crystal, symmetry, system, method, remark, electron affinity [eV]
B2O9S2, "C2, No. 5", "two-dimensional (2D) nanosheet, thickness of 3 layers", r2SCAN+D4, -, 2.07
Ca2RaSb2, "P-3m1, No. 164", "(11-20) face, d_slab = 10.3 Å", HSE, -, 2.42
RbCuC2, P4/mmm, "(110) surface, 9.5 Å film", GGA-PBEsol, -, 2.75
Sr2MgSb2, Cmc21, "(100) surface, 9.5 Å film", SCAN+rVV10, -, 2.97
Rb2MnHgCl6, Fm-3m, "(100) surface, 14.4 Å film", r2SCAN+rVV10, not the ground state, 5.12
SnTe4Zr, "Cmc21, No. 36", "two-dimensional (2D) nanosheet, thickness of 2 layers", r2SCAN+D3(BJ), -, 4.08
MgCd2S3, Cmc21, "(010) surface, 10.6 Å film", r²SCAN, -, 3.91
F6RaSr2, "I4/mmm, No. 139", "(100) face, d_slab = 4.2 Å", r2SCAN+rVV10, -, 0.80
Ga8Se5Te3, "Cm, No. 8", "two-dimensional (2D) nanosheet, 1-layer slab", HSE06+D3, doubtful, 3.71
GaS, "Pnnm, No. 58", "(100) face, d_slab = 10.4 Å", DFT-LDA, -, 4.48
Rb2ZrCl4Br2, C2/m, "(010) surface, 3.6 Å film", rev-vdW-DF2, -, 3.56
GeSi, "Fmmm, No. 69", "(110) face, H-terminated 12.7 Å slab", GGA-PBEsol, -, 3.85